DFT results

Compound; Symmetry; Case; Theory; Remark; Result
Al3Au7La2; P2/m; -; OFR2; -; density of states within about 0.4 eV of the Fermi level 0.461 states/eV per atom
Zn2BeTeSe2; Cm; -; PET-OMAD-S+D3(BJ) (machine-learned potential); -; volume 22 Å³/atom
MnPt5Ni6; Cmmm; (010) surface, 16.8 Å film; DFT-PBEsol; -; work function 5.3 eV
Rh4NbHf5; P4/mmm; (110) facet, 9.3 Å film; DFT-PBEsol; -; work function 4.1 eV
BiCd2SbO6; R3; -; DFT-PBEsol; -; bulk modulus 119 GPa
Sn4AgCo2; R-3m; (10-11) facet, 10.7 Å film; HISS; doubtful: it includes the strain energy of another functional's geometry; surface energy 1.1 J/m2
Pb2MgS2Se; I4/mmm; substitutional antimony impurity at the selenium site (Sb_Se), 1 in 5; DFT-PBEsol; doubtful; "net spin moment of the cell 0.493 μB; largest spin moment on one atom 0.073 μB"
Ag5PdBa6; C2/m; neutral silver-site vacancy (V_Ag) (next to 4 Ag, 8 Ba and 2 Pd), 36-atom cell; r2SCAN+D3(BJ)-ATM; -; density of states within about 0.4 eV of the Fermi level 0.748 states/eV per atom
SrAgAl2Si; Imm2; (010) surface, 10.9 Å film; DFT-PBEsol; -; density of states within about 0.2 eV of the Fermi level 0.367 states/eV per atom
NiCo8; I4/mmm; neutral nickel-on-cobalt antisite (Ni_Co) (next to 11 Co and 1 Ni), 27-atom cell, Co-rich; DFT (r2SCAN); -; defect formation energy 0.3 eV
Pd2Nb; I4/mmm; (100) facet, 6.7 Å film; DFT (r2SCAN); -; surface energy 2.5 J/m2
A15 SnTa3; -; substitutional gold impurity at the tin site (Au_Sn), 1 in 8; PET-OMat-S (machine-learned potential); -; substitution energy 0.3 eV